Simulation summary

When a neutral Te-on-Pb antisite (next to 2 S and 4 Te) in Pb2STe in P-1 (32-atom cell) is calculated with HSE06, the computed widest gap near the Fermi level is 0.670 eV and the computed gap between filled and empty levels is 0.670 eV.
When a substitutional arsenic impurity at the tellurium site (As_Te) (site 1 of 2) in hexagonal TiTe2 in P63mc, #186 (on 1 of 16 sublattice sites) is calculated with rVV10, the density of states within about 0.4 eV of the Fermi level is 0.498 states/eV per atom.
When neutral scandium on the antimony site (Sc_Sb) (site 1 of 2) in monoclinic Sc4Sb2PS in P2/m, #10 (32 atoms per supercell) is calculated with HSE06, the density of states within about 0.4 eV of the Fermi level is 0.415 states/eV per atom.
We ran LDA on the (100) tetragonal ScFe4P2 surface in P42/mnm, #136 (10.2 Å slab) and found that its work function is 5.05 eV.
We ran vdW-DF3-opt1 on the (100) tetragonal La3Si2C2 surface in I4/mmm, #139 (3.8 Å slab) and found that its density of states within about 0.2 eV of the Fermi level is 0.845 states/eV per atom.
When a neutral Se vacancy (site 4 of 4) in MgZn4Se4Te in Cm (30-atom cell) is calculated with DD-RSH-CAM, the computed widest gap near the Fermi level is 2.904 eV and the computed gap between filled and empty levels is 2.904 eV.
We ran PET-MAD-S 1.6 (machine-learned potential) on cubic TaNbWMo in F-43m, #216 and found that its formation energy is -0.09 eV per atom.
When Se substituting for P in ZnGePAs in I212121 (1 in 8) is calculated with r2SCAN, the lattice constant a is 5.591 Å, the lattice constant b is 5.574 Å, the lattice constant c is 11.05 Å, the mean distance from the doped site to its 4 nearest neighbours is 2.531 Å and the change in volume per atom is 1.677 %.
When trigonal TiHf2S6 in P-31m, #162 is calculated with rev-vdW-DF2, the volume is 20.9 Å³ per atom.
When the (100) surface of WSi2C3 in Imm2 (9.1 Å film) is calculated with HSE06, the work function is 4.77 eV.
When the (100) tetragonal Ba2Mn3As2O2 surface in I4/mmm, #139 (5.9 Å slab) is calculated with PBEsol+DMFT (remark: not the ground state), the largest lasting moment of a d shell in the paramagnet is 4.682 μB and the largest instantaneous moment of a d shell is 4.714 μB.
We ran vdW-DF2 on TaNbWMo3 in P21/m (remark: doubtful: it includes the strain energy of another functional's geometry) and found that its formation energy is -0.03 eV per atom.
When the (110) tetragonal ScHfIr2 surface in P4/mmm, #123 (6.6 Å slab) is calculated with PET-MAD-S 1.6 (machine-learned potential), the surface energy is 2.01 J/m².
We ran PBEsol on the (101) surface of W3B2 in P4/mbm (7.0 Å film) and found that its work function is 4.35 eV.
We ran PET-OMat-S (machine-learned potential) on the (100) tetragonal Pt8Al surface in I4/mmm, #139 (12.4 Å slab) and found that its surface energy is 1.94 J/m².
We ran HISS on the (010) orthorhombic Ir5RhAl6 surface in Cmmm, #65 (12.7 Å slab) (remark: doubtful: it includes the strain energy of another functional's geometry) and found that its surface energy is 2.22 J/m².